Computed values

We ran r2SCAN meta-GGA on Ca2RhCu2 (Immm) and found that its formation enthalpy is -0.25 eV atom⁻¹.

We ran r2SCAN meta-GGA on Ca3Al3P (P21/m) and found that its formation enthalpy is -0.63 eV atom⁻¹.

When C10H5Cl4NS2 (P21) is calculated with r²SCAN+rVV10, the formation enthalpy is 0.00 eV atom⁻¹.

We ran r2SCAN meta-GGA on La6Au5Sn (Cmmm) and found that its formation enthalpy is -0.83 eV atom⁻¹.

When Sr3Al2Sn3 (Cmcm) is calculated with r2SCAN meta-GGA, the formation enthalpy is -0.55 eV atom⁻¹.

We ran r2SCAN meta-GGA on PdAg2Al6 (Immm) and found that its formation enthalpy is -0.23 eV atom⁻¹.

We ran r2SCAN meta-GGA on FePdPt4P (P4/mmm) and found that its formation enthalpy is -0.40 eV atom⁻¹.

We ran r²SCAN+rVV10 on Rb2LaPaS4 (P2/m) and found that its formation enthalpy is -1.93 eV atom⁻¹.

We ran r²SCAN+U+rVV10 on HgMn3Cl8 (R-3m) and found that its formation enthalpy is -1.40 eV atom⁻¹.

When BaYAuSe3 (Pnma) is calculated with r²SCAN+rVV10, the formation enthalpy is -1.74 eV atom⁻¹.

When Li2VHO2 (P-3m1) is calculated with r2SCAN meta-GGA, the formation enthalpy is -1.85 eV atom⁻¹.

We ran r²SCAN+rVV10 on La6IrTe2 (P-62m) and found that its formation enthalpy is -1.03 eV atom⁻¹.